Calculations on Y₂MnSeS₃ (R3̄m) with PBEsol+DMFT yield a maximum long-time d-shell magnetic moment in the paramagnetic phase of 4.751 μ_B and a largest equal-time local magnetic moment of any d shell of 4.778 μ_B.

With N12-SX, we obtain for the KPbF₂Br(100) surface (Cmcm) (film thickness 8.9 Å) a conduction band minimum below the vacuum level of 1.80 eV.

With SOGGA, we obtain for SnWMoSe5S (Cm) an electronic density of states near the Fermi level (within about 0.4 eV) of 0.276 states/eV per atom.

With HSE06, we obtain for Cd substituting for Al in GaAlPAs (Pmm2) (1 in 8) (remark: doubtful: it includes the strain energy of another functional's geometry) a substitutional energy of 2.24 eV.

With EAM (force field), we obtain for the FeCo₅Pd₂(112̄0) surface (P3m1) (film thickness 3.8 Å) a surface energy per unit area of 2.03 J m⁻².

Calculations on the L12 MnPt₃(311) surface (film thickness 5.8 Å) with PBEsol yield an electronic density of states near the Fermi level (within about 0.2 eV) of 1.065 states/eV per atom, a spin polarisation of the electronic states near the Fermi level of 15.27 % and a max. atomic spin moment ms of 3.996 μ_B.

Calculations on Ca substituting for Rb in RbTe (Pbam) (1 in 16) with PBEsol yield a substitutional energy of -0.08 eV.

With PBEsol, we obtain for a (100) film of Fe2Pt2Ni5 (about 12 Å thick (on the ordered crystal's own axes), with Co for the outermost Ni) a magnetization M of 1.31 μ_B/atom.